Calculated properties

The (210) surface of VW3 (Pm-3n) was studied in r²SCAN, where its work function φ equals 4.35 eV.
Within r²SCAN, a (20-21) slab of CaHf3B8 (P6/mmm, No. 191) is found to have a work function φ of 3.81 eV.
Within r²SCAN, the (10-17) surface of Ga2Al3 (R-3m) is found to have a work function φ of 4.21 eV.
Within r²SCAN, a (331) slab of Zr6Re2Os (Cmcm, No. 63) is found to have a work function φ of 4.12 eV.
A (311) slab of BeAl3 (Pm-3m, No. 221) was studied in GGA-PBEsol, where its work function φ equals 4.26 eV.
A (112) slab of Hf2Si3 (I-4m2, No. 119) was studied in r²SCAN+rVV10, where its work function φ equals 4.32 eV.
Within r²SCAN, the (211) surface of V2W (Fd-3m) is found to have a work function φ of 3.99 eV.
Within r²SCAN+rVV10, a (11-20) slab of TiTa2 (P-3m1, No. 164) is found to have a work function φ of 4.83 eV.
Within r²SCAN, a (10-13) slab of TmGeO (P-3m1, No. 164) is found to have a work function φ of 3.85 eV.
Within r²SCAN+rVV10, a (40-1) slab of YC (C2/m, No. 12) is found to have a work function φ of 3.47 eV.
A (021) slab of Sc6O5 (C2/m, No. 12) was studied in r²SCAN, where its work function φ equals 3.12 eV.
A (210) slab of MnRuSn (F-43m, No. 216) was studied in r²SCAN, where its work function φ equals 4.21 eV.
Within r²SCAN, a (111) slab of ThNi2Si2 (P4/nmm, No. 129) (no spin) is found to have a work function φ of 4.02 eV.
A (102) slab of Ti2Co4BeSi (I41/amd, No. 141) was studied in r²SCAN, where its work function φ equals 4.44 eV.
Within r²SCAN, a (151) slab of Ta5W2Mo2B2 (Cmmm, No. 65) is found to have a work function φ of 4.28 eV.
A (111) slab of CaInSn2 (P4/mmm, No. 123) was studied in r²SCAN, where its work function φ equals 3.72 eV.
Within r²SCAN, a (0001) slab of FeCo2Si6 (P-3m1, No. 164) is found to have a work function φ of 5.25 eV.
Within r²SCAN, a (100) slab of PrNi5P2 (Immm, No. 71) (no spin) is found to have a work function φ of 3.97 eV.
Within r²SCAN, a (121) slab of Ta7Re4B4 (Immm, No. 71) is found to have a work function φ of 4.71 eV.
A (141) slab of Mn2FeB4 (Immm, No. 71) was studied in r²SCAN, where its work function φ equals 4.29 eV.
Within r²SCAN, a (001) slab of YB2C2 (I4/mcm, No. 140) is found to have a work function φ of 3.31 eV.
A (101) slab of LiTl2IrO6 (P21/c, No. 14) was studied in r²SCAN, where its work function φ equals 4.99 eV.
Within GGA-PBEsol, a (100) slab of LiCuSb (F-43m, No. 216) is found to have a work function φ of 4.29 eV.
The (11-20) surface of Sr2CaTi3Pd6Sb6 (P-3m1) was studied in r²SCAN, where its work function φ equals 4.09 eV.